{"compound": "O2 adsorbed on a free monolayer of MoSe2", "system": "coverage 0.66 per nm², reacted: split into O (on Mo) and SeO (with Se from the surface, unbound), 1 O-O bond opened", "method": "ωB97M-V//r2SCAN+rVV10", "remark": "not checked against measurements; other products may be lower", "reactive adsorption energy relative to the gas-phase molecule (negative = exothermic) [eV]": -0.83}
{"compound": "SiMe3Cl adsorbed on hydroxylated tetragonal SrTiO3(001), SrO-ended, with 3.3 OH that bridge two Sr and 3.3 lattice OH per nm²", "system": "coverage 0.83 per nm², reacted: split into SiC3H9 (on O) and Cl (on Sr), 1 Si-Cl bond opened", "method": "RPBE-D3//r2SCAN+rVV10", "remark": "not checked against measurements; the real surface's reconstruction is left out; the surface is metastable, as it has a lower form; other products may be lower", "reactive adsorption energy relative to the gas-phase molecule (negative = exothermic) [eV]": -2.27}
{"compound": "CF/Si(111):H, with each top-layer Si bonded to a single H", "system": "coverage 0.87 per nm², reacted: CHF (with H from the surface, on Si)", "method": "r2SCAN+rVV10", "remark": "not checked against measurements", "reactive adsorption energy relative to the gas-phase molecule (negative = exothermic) [eV]": -3.40}
{"compound": "Si2Cl6 on GaN(0001) where each top Ga atom carries either NH2 (three in four) or NH3 (one in four)", "system": "coverage 0.95 per nm², reacted: split into Si2NH2Cl5 (with NH2 from the surface, unbound) and Cl (on Ga), 1 Si-Cl bond opened", "method": "RPBE-D3//r2SCAN+rVV10", "remark": "not checked against measurements; the slab has an unscreened polarization field; other products may be lower", "reactive adsorption energy relative to the gas-phase molecule (negative = exothermic) [eV]": -1.48}
{"compound": "acetylacetone (enol) adsorbed on β-Si3N4(10-10) with 4.5 NH2 and 4.5 NH per nm²", "system": "coverage 0.76 per nm², reacted: split into C5H7O2 (unbound) and H (on N), 1 O-H bond opened", "method": "HSE06-D3//r2SCAN+rVV10", "remark": "not checked against measurements; other products may be lower", "reactive adsorption energy relative to the gas-phase molecule (negative = exothermic) [eV]": -1.14}
{"compound": "CH3COOH adsorbed on bare Re(0001)", "system": "coverage 0.95 per nm², reacted: split into C2H4O (on Re) and O (on Re), 1 C-O bond opened", "method": "rev-vdW-DF2", "remark": "the same calculation in r2SCAN+rVV10 missed its lab check; other products may be lower", "reactive adsorption energy relative to the gas-phase molecule (negative = exothermic) [eV]": -1.72}
{"compound": "NH2/Ge(111)-(2×2) adatom/rest-atom reconstruction (bare)", "system": "coverage 0.60 per nm², reacted: its N on 2 Ge, inserted into a surface bond, and in the surface 1 Ge-Ge bond opened", "method": "r2SCAN+rVV10", "remark": "this method missed its lab check; other products may be lower", "reactive adsorption energy relative to the gas-phase molecule (negative = exothermic) [eV]": -2.95}
{"compound": "TaCl5 adsorbed on bare rutile-phase TiO2(110)", "system": "coverage 0.87 per nm², reacted: split into TaCl4 (on O and Ti) and Cl (on Ti), 1 Ta-Cl bond opened", "method": "RPBE-D3//r2SCAN+rVV10", "remark": "not checked against measurements; depends on the slab's thickness; other products may be lower", "reactive adsorption energy relative to the gas-phase molecule (negative = exothermic) [eV]": -2.19}
{"compound": "NH2 adsorbate on the W-terminated face of bare WC(0001)", "system": "coverage 1.14 per nm², reacted: split into NH (on W) and H (on W), 1 N-H bond opened", "method": "RPBE", "remark": "the same calculation in r2SCAN+rVV10 missed its lab check; other products may be lower", "reactive adsorption energy relative to the gas-phase molecule (negative = exothermic) [eV]": -4.72}
{"compound": "hexafluoroacetylacetone (enol) adsorbed on hydroxylated monoclinic HfO2(-111), with 2.3 terminal OH, 2.3 bridging OH and 2.3 H2O per nm²", "system": "coverage 0.76 per nm², reacted: split into C5HO2F6 (on Hf) and H (on O), 1 O-H bond opened", "method": "ωB97M-V//r2SCAN+rVV10", "remark": "not checked against measurements; other products may be lower", "reactive adsorption energy relative to the gas-phase molecule (negative = exothermic) [eV]": -1.62}
{"compound": "(methylcyclopentadienyl)trimethylplatinum on pristine titanium (0001)", "system": "coverage 0.84 per nm², reacted: split into PtC8H11 (on Ti), 2 × H (on Ti) and CH3 (on Ti), 5 Pt-C and 2 C-H bonds opened", "method": "rev-vdW-DF2", "remark": "the same calculation in r2SCAN+rVV10 missed its lab check; the program warned about an electronic state; other products may be lower", "reactive adsorption energy relative to the gas-phase molecule (negative = exothermic) [eV]": -8.96}
{"compound": "ClF3 adsorbed on the hydroxylated bixbyite Y2O3 (111) surface (3.1 bridging OH nm⁻²)", "system": "coverage 0.52 per nm², reacted: split into F2Cl (on O and Y) and F (on Y), 1 Cl-F bond opened", "method": "ωB97M-V//r2SCAN+rVV10", "remark": "not checked against measurements; other products may be lower", "reactive adsorption energy relative to the gas-phase molecule (negative = exothermic) [eV]": -4.69}
{"compound": "Hf(NMe2)4 adsorbed on bare IrO2(110)", "system": "coverage 0.83 per nm², reacted: split into HfC8H23N4 (on Ir and O) and H (on Ir), 1 C-H bond opened", "method": "vdW-DF2", "remark": "the same calculation in r2SCAN+rVV10 missed its lab check; the thin slab distorts", "reactive adsorption energy relative to the gas-phase molecule (negative = exothermic) [eV]": -5.73}
{"compound": "HCOOH adsorbate on the Ti-terminated face of bare TiN(111)", "system": "coverage 1.08 per nm², reacted: split into OH (on Ti) and CHO (on Ti), 1 C-O bond opened", "method": "rev-vdW-DF2", "remark": "the same calculation in r2SCAN+rVV10 missed its lab check; other products may be lower", "reactive adsorption energy relative to the gas-phase molecule (negative = exothermic) [eV]": -5.90}
{"compound": "MoCl5 over fluorinated β-Ga2O3(010) bearing F at 2.9 nm⁻² in terminal and 8.7 nm⁻² in bridging sites", "system": "coverage 0.73 per nm², reacted: split into MoFCl4 (with F from the surface, on F and Ga) and Cl (on Ga), 1 Mo-Cl bond opened", "method": "r2SCAN+rVV10", "remark": "not checked against measurements; the surface is metastable, as it has a lower form; other products may be lower", "reactive adsorption energy relative to the gas-phase molecule (negative = exothermic) [eV]": -2.13}
{"compound": "trimethylindium (TMI) on pristine GaSb(110)", "system": "coverage 0.63 per nm², reacted: split into InC2H6 (on Sb) and CH3 (on Ga), 1 In-C bond opened", "method": "HSE06-D3//r2SCAN+rVV10", "remark": "the same calculation in r2SCAN+rVV10 missed its lab check", "reactive adsorption energy relative to the gas-phase molecule (negative = exothermic) [eV]": -1.95}